| crystal | symmetry | system | functional | remark | substitutional energy [eV] |
|---|---|---|---|---|---|
| delafossite AgInO2 | R-3m, #166 | Sb-for-Ag substitution (SbAg), substitution level 1/7 | DFT (PBEsol) | doubtful | 0.22 |